Relaxed structures from a DFT study of interstitial O near the interface of amorphous HfO2 on amorphous InGa3Zn2O8

They can include metastable forms and reference structures, such as a clean host or a free molecule. Learned potentials proposed many of the starting structures, and made any amorphous part.

A periodic cell (Ga30Hf40In10O161Zn20, charge +1, net moment 1 μB), relaxed in r2SCAN:
261
Lattice="11 0 0 0 11 0 0 0 25.96" pbc="T T T"
O 6.29 8.392 0.028
Ga 0.868 4.84 0.202
O 0.613 1.316 0.369
Ga 1.81 9.343 0.555
O 4.515 5.736 0.745
O 4.28 10.98 0.663
O 0.517 8.056 0.844
O 3.447 8.449 0.914
Zn 4.759 1.884 0.981
O 10.275 5.829 0.96
In 9.721 2.431 1.089
O 7.688 9.95 1.344
Zn 7.269 0.845 1.728
O 1.835 5.502 1.688
O 7.178 5.858 1.715
Zn 7.082 7.955 1.786
In 9.798 9.799 1.826
O 1.05 10.363 1.938
Ga 1.398 1.292 2.115
O 6.214 2.61 2.149
Zn 5.707 4.565 2.079
Ga 4.502 9.765 2.091
O 3.153 2.022 2.172
Ga 0.517 6.767 2.282
O 9.012 7.775 2.339
O 0.583 3.03 2.377
O 9.332 0.846 2.463
Ga 8.896 5.602 2.533
In 3.473 6.758 2.466
O 8.888 3.715 2.555
Zn 2.631 3.833 2.7
O 5.236 8.073 2.856
O 5.777 0.054 2.983
O 1.717 7.854 3.166
O 4.243 4.885 3.38
O 3.357 10.162 3.486
Zn 7.55 2.86 3.633
O 10.588 5.796 3.567
Zn 4.058 1.012 3.695
Ga 1.514 9.666 3.725
Ga 0.162 4.064 3.884
O 10.303 9.632 3.981
O 1.173 0.759 4.054
O 8.172 6.037 4.295
In 10.085 0.792 4.492
In 9.053 7.942 4.492
Ga 6.747 10.647 4.473
O 1.895 4.259 4.568
Ga 5.453 7.874 4.707
O 7.1 8.883 4.701
O 8.02 0.978 4.925
O 3.476 6.89 4.866
O 10.228 2.962 5.024
O 6.62 3.535 5.128
Ga 3.466 5.039 5.161
O 3.689 1.977 5.257
Ga 7.213 5.18 5.561
O 1.622 9.336 5.586
O 5.887 6.423 5.712
O 5.874 0.252 5.977
In 1.901 1.261 5.997
Ga 2.753 8.029 6.093
Zn 5.062 2.893 6.177
O 4.569 8.695 6.33
O 10.81 0.338 6.541
O 9.731 7.903 6.455
Zn 0.005 9.327 6.653
Ga 7.469 1.132 6.754
Ga 10.426 3.395 6.793
O 4.074 4.523 6.838
Ga 4.728 10.388 7.092
O 1.05 2.666 7.298
O 10.513 5.145 7.278
O 7.922 5.189 7.291
O 3.025 0.034 7.378
Zn 5.636 7.229 7.4
O 6.308 2.32 7.589
O 9.079 2.313 7.577
Ga 9.111 6.613 7.613
O 2.021 7.436 7.672
O 8.31 10.767 7.771
Ga 9.94 0.616 8.208
Zn 0.923 5.883 8.225
O 7.391 7.65 8.208
O 0.367 9.844 8.638
O 5.763 10.415 8.609
In 7.686 3.606 8.7
Ga 4.197 4.662 8.765
Ga 7.436 9.424 8.813
O 4.538 6.662 8.879
Ga 2.179 10.346 8.87
Zn 1.758 2.645 9
O 3.78 2.843 9.113
Zn 5.483 1.524 9.17
O 10.189 6.905 9.204
Ga 2.84 7.397 9.397
O 2.36 5.46 9.537
O 3.453 9.184 9.53
O 5.991 4.62 9.57
O 1.958 0.774 9.96
O 9.93 1.02 10.047
Ga 10.703 8.704 9.99
O 7.164 2.042 10.108
In 6.339 6.628 10.148
O 8.924 9.36 10.091
O 6.4 8.811 10.45
O 8.824 4.159 10.479
O 1.342 7.855 10.546
Ga 4.858 9.883 10.617
Ga 9.562 5.858 10.671
O 4.845 0.705 10.762
O 1.183 3.137 10.759
Ga 8.309 0.896 10.982
Zn 0.524 0.464 11.164
In 3.33 2.052 11.156
O 8.162 6.878 11.158
Ga 1.867 4.852 11.358
Zn 7.259 3.465 11.637
O 3.561 4.087 11.613
O 10.993 5.283 11.638
Ga 7.927 8.824 11.632
O 0.068 9.619 11.808
O 5.164 6.645 11.877
In 10.343 3.087 12.037
O 7.63 10.664 12.17
Ga 1.164 8.066 12.433
O 4.492 9.381 12.356
O 8.412 2.05 12.486
Ga 4.786 5.022 12.535
O 2.103 6.344 12.759
O 2.946 1.04 12.906
O 0.125 1.279 12.898
O 6.1 3.871 13.046
Zn 5.651 8.05 13.149
O 1.292 3.739 13.348
O 10.613 7.391 13.264
O 7.566 8.155 13.309
Zn 10.351 10.448 13.425
Zn 3.418 10.258 13.591
O 9.659 4.201 13.738
Hf 0.223 5.501 13.813
Hf 7.373 0.889 14.046
O 2.113 8.65 14
Hf 1.776 2.025 14.158
O 4.219 5.268 14.314
Zn 9.062 7.539 14.389
O 8.841 10.771 14.64
Hf 3.125 6.934 14.663
O 5.7 1.911 14.886
O 4.9 7.917 14.93
O 0.247 10.494 15.132
Hf 5.364 3.859 15.182
O 6.084 10.523 15.196
O 8.492 2.168 15.315
O 1.595 5.718 15.306
O 2.998 10.84 15.399
O 3.168 2.794 15.503
O 9.973 5.994 15.504
O 7.054 4.922 15.581
Hf 8.912 4.167 15.702
O 0.635 1.917 15.83
O 8.282 8.728 15.775
Hf 9.917 0.824 16.088
Hf 4.668 0.674 16.241
Hf 1.511 9.429 16.173
O 7.799 7.446 16.397
Hf 6.122 8.803 16.388
O 2.647 7.668 16.57
O 10.922 8.07 16.811
O 10.905 4.068 16.917
Hf 0.587 6.157 17.025
Hf 1.851 2.976 17.182
O 5.285 3.981 17.181
O 4.673 9.781 17.427
O 5.4 7.204 17.616
O 9.897 10.398 17.553
O 5.995 1.151 17.705
O 8.404 4.332 17.673
O 3.479 1.791 17.884
O 9.537 1.86 17.865
Hf 6.749 5.589 17.87
Hf 9.05 8.465 17.85
O 2.043 10.12 17.907
O 2.104 4.842 17.984
O 7.284 9.551 18.065
Hf 3.625 8.076 18.406
O 1.027 1.798 18.646
Hf 10.037 3.659 18.834
O 8.14 6.805 18.811
Hf 5.253 2.79 18.861
O 10.706 5.766 18.865
O 1.648 7.551 19.035
Hf 10.136 0.474 19.246
Hf 2.673 0.481 19.349
Hf 6.531 0.012 19.363
O 6.078 4.717 19.506
O 10.082 8.418 19.593
O 3.802 6.409 19.653
O 6.951 2.095 19.844
Hf 1.764 5.646 19.911
O 4.655 0.931 20.02
O 3.433 9.437 20.013
O 8.836 4.496 20.227
O 0.793 10.757 20.204
O 8.44 10.823 20.172
O 0.704 3.935 20.307
O 9.849 2.109 20.469
O 4.147 3.425 20.451
Hf 9.425 6.452 20.462
Hf 0.887 8.754 20.551
O 6.199 9.789 21.014
O 2.355 1.599 21.146
Hf 4.715 5.315 21.192
Hf 7.627 3.281 21.321
O 0.381 6.767 21.287
O 8.086 7.684 21.381
Hf 0.555 2.337 21.517
O 2.641 5.581 21.747
Hf 4.393 9.045 21.854
Hf 8.153 9.624 21.864
Hf 4.192 2.007 22.031
O 6.614 4.897 22.024
O 5.299 7.18 22.006
O 10.3 9.457 21.983
O 2.301 8.428 22.094
O 6.21 2.14 22.52
O 9.102 5.646 22.457
O 4.203 10.955 22.525
O 4.222 3.974 22.918
O 8.683 2.804 22.981
Hf 7.234 6.663 22.96
O 0.458 3.487 23.136
Hf 1.639 6.76 23.077
O 0.434 0.942 23.229
O 7.224 8.7 23.534
O 8.699 10.764 23.53
Hf 10.704 10.16 23.787
Hf 9.64 4.379 23.908
O 3.165 1.709 24.036
O 0.357 8.2 23.992
O 4.279 8.911 24.016
Hf 7.089 2.188 24.413
O 3.107 6.358 24.411
O 0.318 5.784 24.519
O 5.798 5.962 24.485
Hf 3.917 10.848 24.558
O 6.061 0.298 24.683
Hf 1.259 2.182 24.661
O 8.501 6.521 24.727
Hf 4.134 4.479 24.802
O 1.905 10.278 24.95
O 8.034 3.892 25.121
Hf 7.503 9.966 25.164
O 5.416 2.998 25.411
Hf 10.199 7.345 25.402
Hf 4.635 7.454 25.363
O 10.676 3.49 25.541
O 2.329 3.818 25.487
O 9.609 9.403 25.535
Zn 7.201 5.465 25.819
O 8.182 1.24 25.906

A periodic cell (Ga30Hf40In10O161Zn20, charge +2), relaxed in r2SCAN:
261
Lattice="11 0 0 0 11 0 0 0 25.96" pbc="T T T"
O 6.292 8.383 0.021
Ga 0.855 4.836 0.206
O 0.606 1.325 0.385
Ga 1.802 9.349 0.556
O 4.516 5.729 0.74
O 4.282 10.983 0.666
O 0.471 8.092 0.865
O 3.439 8.447 0.909
Zn 4.752 1.888 0.981
O 10.265 5.834 0.97
In 9.722 2.424 1.096
O 7.666 9.953 1.335
Zn 7.253 0.839 1.721
O 1.832 5.509 1.681
O 7.178 5.856 1.706
Zn 7.079 7.953 1.774
In 9.803 9.793 1.816
O 1.063 10.373 1.946
Ga 1.402 1.297 2.127
O 6.218 2.605 2.149
Zn 5.709 4.564 2.08
Ga 4.499 9.764 2.09
O 3.156 2.03 2.18
Ga 0.521 6.771 2.282
O 8.981 7.786 2.332
O 0.585 3.039 2.389
O 9.32 0.832 2.46
Ga 8.897 5.596 2.529
In 3.477 6.759 2.462
O 8.877 3.709 2.554
Zn 2.631 3.842 2.706
O 5.241 8.075 2.85
O 5.783 0.058 2.985
O 1.726 7.854 3.16
O 4.249 4.889 3.381
O 3.365 10.16 3.493
Zn 7.555 2.841 3.646
O 10.587 5.803 3.569
Zn 4.06 1.011 3.699
Ga 1.518 9.663 3.728
Ga 0.174 4.075 3.899
O 10.309 9.622 3.971
O 1.172 0.756 4.061
O 8.17 6.036 4.285
In 10.085 0.783 4.492
In 9.052 7.94 4.493
Ga 6.748 10.642 4.48
O 1.907 4.277 4.573
Ga 5.451 7.869 4.707
O 7.098 8.878 4.704
O 8.019 0.979 4.923
O 3.488 6.903 4.866
O 10.239 2.96 5.026
O 6.624 3.527 5.136
Ga 3.483 5.053 5.17
O 3.686 1.965 5.266
Ga 7.219 5.178 5.555
O 1.632 9.336 5.593
O 5.886 6.412 5.708
O 5.878 0.247 5.987
In 1.902 1.228 6.009
Ga 2.769 8.033 6.109
Zn 5.058 2.889 6.177
O 4.586 8.691 6.347
O 10.806 0.32 6.542
O 9.745 7.892 6.451
Zn 0.016 9.313 6.665
Ga 7.465 1.131 6.756
Ga 10.443 3.386 6.796
O 4.079 4.515 6.848
Ga 4.745 10.381 7.113
O 1.053 2.634 7.314
O 10.533 5.132 7.292
O 7.935 5.191 7.281
O 3.041 0.024 7.392
Zn 5.665 7.222 7.4
O 6.299 2.319 7.596
O 9.075 2.308 7.558
Ga 9.132 6.607 7.614
O 2.05 7.423 7.687
O 8.305 10.76 7.769
Ga 9.93 0.618 8.197
Zn 0.952 5.869 8.232
O 7.41 7.648 8.214
O 0.394 9.823 8.645
O 5.768 10.429 8.642
In 7.703 3.608 8.678
Ga 4.218 4.654 8.778
Ga 7.46 9.419 8.828
O 4.569 6.647 8.88
Ga 2.2 10.326 8.882
Zn 1.796 2.628 9.002
O 3.804 2.834 9.146
Zn 5.468 1.549 9.191
O 10.219 6.896 9.201
Ga 2.873 7.382 9.414
O 3.478 9.172 9.548
O 6.022 4.61 9.601
O 2.395 5.442 9.554
O 1.975 0.757 9.968
O 9.913 1.019 10.029
Ga 10.733 8.681 9.994
O 7.169 2.038 10.091
O 8.958 9.341 10.097
In 6.35 6.633 10.165
O 8.872 4.147 10.447
O 6.436 8.818 10.46
O 1.369 7.827 10.561
Ga 4.89 9.893 10.61
Ga 9.591 5.855 10.665
O 4.854 0.721 10.795
O 1.214 3.12 10.762
Ga 8.31 0.907 11.002
Zn 0.497 0.434 11.112
In 3.298 2.011 11.225
O 8.182 6.86 11.154
Ga 1.891 4.821 11.371
Zn 7.231 3.483 11.56
O 3.587 4.05 11.649
O 0.014 5.271 11.65
Ga 7.969 8.814 11.642
O 0.101 9.598 11.82
O 5.101 6.707 11.855
In 10.303 3.122 11.999
O 7.681 10.655 12.193
Ga 1.191 8.04 12.444
O 4.551 9.413 12.363
O 8.354 2.089 12.483
Ga 4.754 5.081 12.53
O 0.031 1.293 12.798
O 2.144 6.313 12.787
O 2.867 0.944 12.953
O 6.236 4.119 12.992
Zn 5.683 8.062 13.156
O 1.325 3.701 13.349
O 10.643 7.367 13.285
O 7.593 8.131 13.308
Zn 10.405 10.432 13.431
Zn 3.476 10.222 13.637
O 9.733 4.178 13.787
Hf 0.287 5.488 13.839
O 2.132 8.629 14.013
Hf 7.394 0.867 14.067
Hf 1.593 1.928 14.127
O 4.285 5.27 14.36
Zn 9.047 7.457 14.392
O 8.94 10.788 14.64
O 5.705 2.037 14.726
Hf 3.175 6.945 14.704
O 4.932 7.97 14.944
Hf 5.678 4.016 15.073
O 0.501 10.766 15.051
O 8.448 2.177 15.341
O 6.102 10.643 15.256
O 1.654 5.699 15.352
O 3.058 2.474 15.515
O 10.039 6.008 15.536
O 3.265 10.592 15.517
O 7.273 5.053 15.581
O 8.305 8.779 15.734
O 0.44 2.149 15.791
Hf 9.081 4.136 15.775
Hf 9.921 0.864 16.102
Hf 4.594 0.977 16.131
Hf 1.542 9.465 16.17
O 7.767 7.527 16.344
Hf 6.12 8.907 16.435
O 2.694 7.697 16.591
O 10.98 8.107 16.747
O 10.925 4.146 17.004
O 5.382 3.961 17.069
Hf 0.665 6.206 17.072
Hf 1.82 2.996 17.163
O 10.035 10.402 17.508
O 5.94 1.202 17.632
O 5.419 7.192 17.588
O 8.42 4.312 17.708
Hf 9.118 8.474 17.799
O 4.863 9.746 17.831
O 3.474 1.874 17.908
O 9.501 1.858 17.881
Hf 6.798 5.62 17.854
O 2.088 10.136 17.897
O 2.152 4.841 18.01
O 7.414 9.608 17.992
Hf 3.661 8.073 18.436
O 1.013 1.817 18.591
Hf 5.249 2.833 18.823
O 8.194 6.834 18.765
Hf 10.035 3.663 18.88
O 10.727 5.78 18.896
O 1.646 7.52 18.992
Hf 10.061 0.443 19.254
Hf 2.646 0.512 19.336
Hf 6.406 10.96 19.259
O 6.053 4.756 19.462
O 10.122 8.459 19.555
O 3.814 6.443 19.692
O 6.898 2.086 19.814
Hf 1.763 5.627 19.929
O 4.61 0.927 20.005
O 3.251 9.423 20.085
O 8.354 10.819 20.132
O 0.755 10.796 20.19
O 0.697 3.924 20.332
O 8.833 4.522 20.259
O 4.156 3.438 20.446
O 9.822 2.103 20.469
Hf 9.45 6.485 20.466
Hf 0.958 8.781 20.524
O 6.13 9.75 20.949
O 2.334 1.617 21.144
Hf 4.728 5.313 21.204
Hf 7.615 3.248 21.294
O 0.403 6.798 21.275
O 8.06 7.691 21.343
Hf 0.527 2.31 21.535
O 2.647 5.589 21.761
Hf 8.103 9.635 21.818
Hf 4.356 9.043 21.869
Hf 4.181 2.006 22.011
O 6.632 4.892 22.001
O 5.287 7.178 22.024
O 10.262 9.472 21.951
O 2.273 8.438 22.158
O 6.202 2.142 22.512
O 9.128 5.699 22.473
O 4.197 10.958 22.524
O 4.225 3.974 22.914
Hf 7.227 6.669 22.949
O 8.68 2.807 22.961
O 0.452 3.482 23.141
Hf 1.613 6.763 23.09
O 0.411 0.937 23.236
O 7.192 8.706 23.506
O 8.656 10.77 23.501
Hf 10.657 10.153 23.756
Hf 9.635 4.377 23.895
O 3.152 1.715 24.028
O 0.318 8.201 23.989
O 4.275 8.919 24.022
Hf 7.079 2.189 24.403
O 3.091 6.359 24.42
O 0.302 5.788 24.533
O 5.785 5.96 24.472
Hf 3.904 10.859 24.559
O 6.049 0.307 24.679
Hf 1.249 2.176 24.668
O 8.47 6.547 24.736
Hf 4.12 4.476 24.805
O 1.904 10.287 24.956
O 8.019 3.899 25.096
Hf 7.483 9.962 25.138
O 5.408 2.998 25.409
Hf 10.173 7.347 25.408
Hf 4.622 7.451 25.353
O 10.658 3.491 25.541
O 2.316 3.814 25.489
O 9.575 9.412 25.518
Zn 7.182 5.463 25.809
O 8.166 1.243 25.912

A periodic cell (Ga30Hf40In10O161Zn20, charge +2), relaxed in r2SCAN:
261
Lattice="11 0 0 0 11 0 0 0 25.96" pbc="T T T"
O 6.288 8.384 0.022
Ga 0.853 4.835 0.205
O 0.605 1.325 0.386
Ga 1.8 9.349 0.557
O 4.514 5.728 0.74
O 4.28 10.982 0.667
O 0.464 8.097 0.869
O 3.436 8.446 0.909
Zn 4.752 1.887 0.981
O 10.265 5.834 0.969
In 9.722 2.423 1.097
O 7.666 9.952 1.334
Zn 7.253 0.838 1.72
O 1.831 5.51 1.68
O 7.176 5.855 1.706
Zn 7.077 7.952 1.773
In 9.803 9.79 1.815
O 1.065 10.375 1.947
Ga 1.402 1.297 2.127
O 6.218 2.604 2.149
Zn 5.707 4.563 2.079
Ga 4.497 9.764 2.09
O 3.156 2.03 2.181
Ga 0.519 6.771 2.282
O 8.978 7.784 2.333
O 0.585 3.039 2.389
O 9.32 0.831 2.46
Ga 8.895 5.596 2.529
In 3.476 6.758 2.462
O 8.877 3.709 2.554
Zn 2.63 3.842 2.706
O 5.239 8.074 2.85
O 5.783 0.058 2.985
O 1.725 7.854 3.16
O 4.248 4.888 3.381
O 3.365 10.16 3.495
Zn 7.555 2.842 3.645
O 10.586 5.804 3.568
Zn 4.059 1.011 3.699
Ga 1.518 9.663 3.729
Ga 0.172 4.075 3.899
O 10.308 9.621 3.97
O 1.171 0.756 4.062
O 8.169 6.034 4.286
In 10.084 0.782 4.492
In 9.05 7.94 4.494
Ga 6.747 10.641 4.48
O 1.905 4.277 4.573
Ga 5.449 7.868 4.707
O 7.097 8.877 4.705
O 8.019 0.977 4.924
O 3.486 6.902 4.866
O 10.237 2.959 5.026
O 6.623 3.526 5.137
Ga 3.481 5.052 5.17
O 3.685 1.966 5.265
Ga 7.218 5.177 5.556
O 1.631 9.335 5.593
O 5.885 6.411 5.708
O 5.877 0.247 5.987
In 1.901 1.229 6.009
Ga 2.767 8.032 6.109
Zn 5.057 2.888 6.177
O 4.585 8.69 6.347
O 10.804 0.32 6.542
O 9.743 7.892 6.451
Zn 0.014 9.313 6.665
Ga 7.464 1.131 6.756
Ga 10.441 3.385 6.796
O 4.077 4.514 6.849
Ga 4.744 10.381 7.112
O 1.051 2.634 7.314
O 10.531 5.131 7.292
O 7.933 5.191 7.282
O 3.039 0.024 7.391
Zn 5.663 7.222 7.4
O 6.297 2.318 7.596
O 9.073 2.307 7.558
Ga 9.13 6.607 7.614
O 2.047 7.423 7.687
O 8.303 10.76 7.769
Ga 9.928 0.617 8.198
Zn 0.95 5.868 8.233
O 7.408 7.648 8.215
O 0.392 9.824 8.645
O 5.766 10.428 8.642
In 7.701 3.607 8.679
Ga 4.216 4.653 8.778
Ga 7.458 9.419 8.828
O 4.567 6.646 8.88
Ga 2.198 10.326 8.881
Zn 1.795 2.628 9.003
O 3.803 2.833 9.146
Zn 5.466 1.548 9.191
O 10.217 6.896 9.202
Ga 2.871 7.381 9.414
O 3.476 9.172 9.547
O 6.02 4.609 9.601
O 2.393 5.442 9.555
O 1.973 0.757 9.968
O 9.911 1.019 10.03
Ga 10.731 8.681 9.994
O 7.167 2.038 10.091
O 8.956 9.342 10.098
In 6.349 6.632 10.165
O 8.87 4.147 10.447
O 6.434 8.817 10.46
O 1.367 7.827 10.561
Ga 4.888 9.892 10.61
Ga 9.589 5.855 10.665
O 4.853 0.72 10.795
O 1.212 3.119 10.762
Ga 8.308 0.906 11.001
Zn 0.495 0.434 11.112
In 3.297 2.011 11.224
O 8.18 6.859 11.155
Ga 1.889 4.82 11.372
Zn 7.229 3.482 11.561
O 3.586 4.05 11.649
Ga 7.966 8.813 11.643
O 0.012 5.27 11.65
O 0.099 9.598 11.82
O 5.1 6.706 11.855
In 10.301 3.121 11.999
O 7.678 10.655 12.193
Ga 1.189 8.04 12.444
O 4.548 9.412 12.362
O 8.353 2.088 12.483
Ga 4.753 5.08 12.53
O 0.031 1.293 12.799
O 2.141 6.313 12.787
O 2.866 0.944 12.953
O 6.234 4.117 12.993
Zn 5.68 8.062 13.156
O 1.325 3.702 13.349
O 10.641 7.367 13.285
O 7.59 8.132 13.308
Zn 10.404 10.432 13.431
Zn 3.473 10.222 13.636
O 9.732 4.177 13.788
Hf 0.284 5.488 13.839
O 2.129 8.628 14.013
Hf 7.392 0.866 14.067
Hf 1.592 1.93 14.127
O 4.283 5.269 14.36
Zn 9.045 7.456 14.391
O 8.938 10.787 14.64
O 5.704 2.036 14.727
Hf 3.173 6.944 14.704
O 4.93 7.969 14.944
Hf 5.675 4.015 15.074
O 0.498 10.764 15.051
O 8.447 2.176 15.341
O 6.1 10.642 15.255
O 1.652 5.699 15.351
O 3.057 2.474 15.515
O 10.037 6.007 15.536
O 3.262 10.591 15.517
O 7.27 5.051 15.582
O 8.303 8.778 15.734
O 0.44 2.148 15.791
Hf 9.079 4.136 15.775
Hf 9.92 0.863 16.102
Hf 4.593 0.975 16.132
Hf 1.54 9.463 16.171
O 7.765 7.526 16.344
Hf 6.118 8.905 16.435
O 2.692 7.696 16.591
O 10.977 8.105 16.747
O 10.923 4.144 17.004
O 5.38 3.961 17.07
Hf 0.662 6.205 17.072
Hf 1.819 2.995 17.164
O 10.032 10.401 17.508
O 5.939 1.201 17.632
O 5.417 7.191 17.589
O 8.418 4.312 17.708
Hf 9.116 8.473 17.799
O 4.86 9.746 17.829
O 3.472 1.872 17.908
O 9.5 1.858 17.881
Hf 6.796 5.62 17.855
O 2.086 10.134 17.898
O 2.151 4.84 18.01
O 7.411 9.607 17.993
Hf 3.659 8.073 18.436
O 1.012 1.816 18.592
Hf 5.247 2.832 18.824
O 8.193 6.833 18.766
Hf 10.033 3.662 18.88
O 10.725 5.779 18.896
O 1.644 7.52 18.993
Hf 10.06 0.443 19.253
Hf 2.645 0.511 19.336
Hf 6.405 10.96 19.258
O 6.052 4.755 19.463
O 10.12 8.458 19.555
O 3.812 6.442 19.692
O 6.897 2.086 19.814
Hf 1.761 5.626 19.929
O 4.609 0.927 20.005
O 3.25 9.422 20.085
O 8.353 10.818 20.132
O 0.753 10.795 20.191
O 0.696 3.923 20.332
O 8.832 4.522 20.261
O 4.154 3.437 20.446
O 9.822 2.102 20.468
Hf 9.448 6.485 20.467
Hf 0.956 8.78 20.524
O 6.128 9.749 20.948
O 2.334 1.615 21.144
Hf 4.726 5.313 21.204
Hf 7.613 3.248 21.294
O 0.401 6.796 21.275
O 8.058 7.691 21.344
Hf 0.526 2.308 21.534
O 2.646 5.588 21.76
Hf 8.101 9.634 21.818
Hf 4.354 9.042 21.869
Hf 4.18 2.005 22.011
O 6.63 4.892 22.002
O 5.285 7.177 22.023
O 10.261 9.469 21.951
O 2.272 8.438 22.157
O 6.201 2.142 22.512
O 9.126 5.699 22.475
O 4.197 10.957 22.525
O 4.224 3.974 22.914
O 8.68 2.804 22.959
Hf 7.224 6.669 22.951
O 0.452 3.48 23.14
Hf 1.611 6.763 23.09
O 0.409 0.936 23.236
O 7.187 8.707 23.505
O 8.654 10.769 23.5
Hf 10.655 10.152 23.756
Hf 9.636 4.374 23.892
O 3.152 1.714 24.028
O 0.319 8.201 23.991
O 4.272 8.919 24.022
Hf 7.078 2.19 24.402
O 3.089 6.358 24.421
O 0.3 5.787 24.532
O 5.783 5.96 24.473
Hf 3.903 10.858 24.56
O 6.048 0.307 24.681
Hf 1.249 2.174 24.668
O 8.466 6.555 24.738
Hf 4.119 4.475 24.805
O 1.902 10.288 24.957
O 8.018 3.902 25.092
Hf 7.482 9.961 25.137
O 5.407 2.998 25.41
Hf 10.171 7.347 25.408
Hf 4.619 7.45 25.353
O 10.656 3.49 25.54
O 2.314 3.813 25.488
O 9.573 9.412 25.516
Zn 7.182 5.464 25.808
O 8.165 1.245 25.912
